* Ta4CO3 (Pm-3m): HSE06 (remark: doubtful: it includes the strain energy of another functional's geometry) energy of mixing from TaC and TaO in the Fm-3m structure -55.22 meV/atom